formula; symmetry; functional; remark; mixing energy relative to BeZn3S4 and BeMg3S4 in the P-43m structure [meV atom⁻¹]
tetragonal Zn2MgBeS4; P-42m, tetragonal; PBEsol+D3; doubtful: it includes the strain energy of another functional's geometry; 14.48